Calculations on a Ga atom (bonded to 4 O; 2.52 Å from the defect) at an O vacancy holding two H (charge +2; as one H on metal and a hydroxyl; the missing O was bonded to 2 Ga and 1 Zn; nearest metals Ga at 1.9 Å, Ga at 1.9 Å, Ga at 3.5 Å, Zn at 3.8 Å and Ga at 3.8 Å) in amorphous gallium-zinc oxide (1:1 Ga:Zn) with r2SCAN (remark: not checked against measurements; a learned potential made the glass; includes a lasting rearrangement of the glass; without the cell's charged background, about 0.2 eV higher per unit of positive charge; with the core hole its sign may differ) yield an initial-state Ga 1s binding-energy shift (relative to its element's mean in the defect-free film) of 0.75 eV and an initial-state Ga 1s binding-energy shift (relative to the same atom without the defect) of 0.23 eV.